Calculated properties

FeRhIr [P3m1] by DFT-r2SCAN => bulk modulus 252 GPa
VMoCoPt [Pmmm] by DFT-r2SCAN => bulk modulus 240 GPa
AgTi$_{2}$Se$_{4}$ [P2/m] by DFT-r2SCAN => bulk modulus 54 GPa
SrRuIrO$_{6}$ [P312] by DFT-r2SCAN => bulk modulus 102 GPa
NiPtGe [P4/nmm] by DFT-r2SCAN => bulk modulus 204 GPa
Cd2SeS [I-42d] by r2SCAN+rVV10 => bulk modulus 58 GPa
La$_{3}$CoCu [P$\bar{1}$] by DFT-r2SCAN => bulk modulus 38 GPa
Ca$_{4}$SbPO [I4mm] by DFT-r2SCAN => bulk modulus 56 GPa